DFT results

Mg$_{6}$Rh$_{2}$Pd [P$\bar{3}$m1], (10$\bar{1}$0) surface plane, 7.8 Å film | r²SCAN+rVV10 | DOS within ~0.2 eV of E$_{F}$: 0.394 states/eV per atom
La$_{2}$CoPtGe$_{4}$ [Amm2], (110) surface plane, 7.6 Å film | DFT (PBEsol) | DOS within ~0.2 eV of E$_{F}$: 0.658 states/eV per atom | spin polarization near the Fermi level: -8.83 % | maximum spin magnetic moment on a single atom: 0.684 μ_B
SrNiCuSi [R3m], (11$\bar{2}$0) surface plane, 4.0 Å film | DFT-LDA | DOS within ~0.2 eV of E$_{F}$: 0.958 states/eV per atom
Sc$_{3}$Rh$_{2}$, (0001)-cut slab, about 11 Å thick, with Zr for the outermost Sc | r2SCAN meta-GGA | DOS within ~0.2 eV of E$_{F}$: 0.709 states/eV per atom